Simulation summary

Formula  Space group  Functional  ρ_calc [g cm⁻³]  avg. NN distance r_NN [Å]  Unit-cell parameter a [Å]  Unit-cell parameter c [Å]  Average distance from the Ag site to its 14 nearest neighbors [Å]
AgAl4Co3  P4/mmm  r²SCAN  6.535  2.484  2.811  12.63  2.921